At the LDA level, TaWVRu in F-43m shows an average DOS within approximately ±0.2 eV of the Fermi level of 0.619 states/eV per atom and a mean carrier speed at the Fermi energy of 3.049 10⁵ m/s.